{"compound": "CrAsO4", "space_group": "Imma", "method": "r2SCAN+U", "DOS effective mass m_d* of the conduction band [m₀]": 3.8, "CB effective density of states at 300 K [per cm³]": 1.8e+20, "energy distance to the next-lowest conduction band with the same spin orientation [eV]": 0.00, "absolute energy difference between the majority- and minority-spin conduction band edges [eV]": 0.18, "hole mass [m₀]": 22, "m_h* (DOS) [m₀]": 15}
{"compound": "CuAu2F8", "space_group": "P21/c", "method": "r²SCAN", "DOS effective mass m_d* of the conduction band [m₀]": 9.2, "CB effective density of states at 300 K [per cm³]": 7e+20, "energy distance to the next-lowest conduction band with the same spin orientation [eV]": 0.00, "absolute energy difference between the majority- and minority-spin conduction band edges [eV]": 0.72, "hole mass [m₀]": 15, "m_h* (DOS) [m₀]": 7.4}
{"compound": "rhombohedral BaZr(BO3)2 (barium zirconium borate)", "space_group": "R-3c, rhombohedral", "method": "r²SCAN", "DOS effective mass m_d* of the conduction band [m₀]": 1.7, "CB effective density of states at 300 K [per cm³]": 5.5e+19, "spacing of the two lowest CBs [eV]": 0.00, "hole mass [m₀]": 3.2, "m_h* (DOS) [m₀]": 3.5, "300 K effective density of valence-band states N_V [per cm³]": 1.6e+20}
{"compound": "orthorhombic RhCrZnO4", "space_group": "Imma, orthorhombic", "method": "r2SCAN+U", "DOS effective mass m_d* of the conduction band [m₀]": 0.68, "CB effective density of states at 300 K [per cm³]": 1.4e+19, "energy distance to the next-lowest conduction band with the same spin orientation [eV]": 0.56, "hole mass [m₀]": 2.1, "m_h* (DOS) [m₀]": 2.0, "300 K effective density of valence-band states N_V [per cm³]": 7.3e+19}
{"compound": "triclinic C4H10Cl3N2O2U", "space_group": "P-1, triclinic", "method": "r2SCAN+rVV10", "DOS effective mass m_d* of the conduction band [m₀]": 12, "CB effective density of states at 300 K [per cm³]": 9.9e+20, "energy distance to the next-lowest conduction band with the same spin orientation [eV]": 0.11, "m_h* (DOS) [m₀]": 22, "300 K effective density of valence-band states N_V [per cm³]": 2.6e+21, "energy separation to the next valence band of the same spin [eV]": 0.00}
{"compound": "triclinic C2H16N4O18P2U2", "space_group": "P-1, triclinic", "method": "r2SCAN+rVV10", "DOS effective mass m_d* of the conduction band [m₀]": 47, "CB effective density of states at 300 K [per cm³]": 8.2e+21, "spacing of the two lowest CBs [eV]": 0.00, "hole mass [m₀]": 12, "m_h* (DOS) [m₀]": 13, "300 K effective density of valence-band states N_V [per cm³]": 1.1e+21}
{"compound": "tetragonal CuZrF6 (copper(II) hexafluorozirconate)", "space_group": "I4/mmm, tetragonal", "method": "r²SCAN", "DOS effective mass m_d* of the conduction band [m₀]": 3.1, "CB effective density of states at 300 K [per cm³]": 1.3e+20, "energy distance to the next-lowest conduction band with the same spin orientation [eV]": 3.68, "absolute energy difference between the majority- and minority-spin conduction band edges [eV]": 3.76, "hole mass [m₀]": 2.7, "m_h* (DOS) [m₀]": 6.1}
{"compound": "CsYCd2Br8", "space_group": "C2/m", "method": "r2SCAN+rVV10", "DOS effective mass m_d* of the conduction band [m₀]": 0.61, "CB effective density of states at 300 K [per cm³]": 1.2e+19, "spacing of the two lowest CBs [eV]": 0.68, "hole mass [m₀]": 2.7, "m_h* (DOS) [m₀]": 3.3, "300 K effective density of valence-band states N_V [per cm³]": 1.5e+20}
{"compound": "maricite sodium nickel phosphate", "space_group": "Pnma, orthorhombic", "method": "r2SCAN+U", "DOS effective mass m_d* of the conduction band [m₀]": 13, "CB effective density of states at 300 K [per cm³]": 1.2e+21, "energy distance to the next-lowest conduction band with the same spin orientation [eV]": 0.00, "hole mass [m₀]": 3.9, "m_h* (DOS) [m₀]": 7.2, "300 K effective density of valence-band states N_V [per cm³]": 4.9e+20}
{"compound": "monoclinic YAM", "method": "r²SCAN", "DOS effective mass m_d* of the conduction band [m₀]": 0.50, "CB effective density of states at 300 K [per cm³]": 8.9e+18, "spacing of the two lowest CBs [eV]": 0.71, "hole mass [m₀]": 9.3, "m_h* (DOS) [m₀]": 13, "300 K effective density of valence-band states N_V [per cm³]": 1.2e+21}
{"compound": "monoclinic K4HCl2F", "space_group": "P2/m, monoclinic", "method": "r2SCAN+rVV10", "DOS effective mass m_d* of the conduction band [m₀]": 0.97, "CB effective density of states at 300 K [per cm³]": 2.4e+19, "spacing of the two lowest CBs [eV]": 0.96, "hole mass [m₀]": 7.3, "m_h* (DOS) [m₀]": 8.6, "300 K effective density of valence-band states N_V [per cm³]": 6.4e+20}
{"compound": "monoclinic C13H12ClN3O4", "space_group": "C2/c, monoclinic", "method": "r2SCAN+rVV10", "DOS effective mass m_d* of the conduction band [m₀]": 9.7, "CB effective density of states at 300 K [per cm³]": 7.6e+20, "spacing of the two lowest CBs [eV]": 0.21, "hole mass [m₀]": 4.1, "m_h* (DOS) [m₀]": 6.1, "300 K effective density of valence-band states N_V [per cm³]": 3.8e+20}
{"compound": "monoclinic Sr3Ge2As4", "space_group": "C2/c, monoclinic", "method": "r2SCAN+rVV10", "DOS effective mass m_d* of the conduction band [m₀]": 1.5, "CB effective density of states at 300 K [per cm³]": 4.7e+19, "spacing of the two lowest CBs [eV]": 0.21, "hole mass [m₀]": 0.43, "m_h* (DOS) [m₀]": 0.59, "300 K effective density of valence-band states N_V [per cm³]": 1.1e+19}
{"compound": "C8H4Br6", "space_group": "C2/c", "method": "r2SCAN+rVV10", "DOS effective mass m_d* of the conduction band [m₀]": 5.8, "CB effective density of states at 300 K [per cm³]": 3.5e+20, "spacing of the two lowest CBs [eV]": 0.00, "hole mass [m₀]": 3.9, "m_h* (DOS) [m₀]": 4.0, "300 K effective density of valence-band states N_V [per cm³]": 2e+20}
{"compound": "orthorhombic C3H8N2O6Zn", "space_group": "P212121, orthorhombic", "method": "r2SCAN+rVV10", "DOS effective mass m_d* of the conduction band [m₀]": 12, "CB effective density of states at 300 K [per cm³]": 1e+21, "spacing of the two lowest CBs [eV]": 0.00, "hole mass [m₀]": 4.8, "m_h* (DOS) [m₀]": 7.8, "300 K effective density of valence-band states N_V [per cm³]": 5.5e+20}
{"compound": "tetragonal NiNa2H4", "space_group": "I4/mmm, tetragonal", "method": "r²SCAN", "DOS effective mass m_d* of the conduction band [m₀]": 1.0, "CB effective density of states at 300 K [per cm³]": 2.5e+19, "spacing of the two lowest CBs [eV]": 2.20, "hole mass [m₀]": 6.1, "m_h* (DOS) [m₀]": 11, "300 K effective density of valence-band states N_V [per cm³]": 8.7e+20}